[DFT (PBEsol)] Nb₄Au(100) slab (#12), t_film = 13.4 Å: computed E_gap = 0.00 eV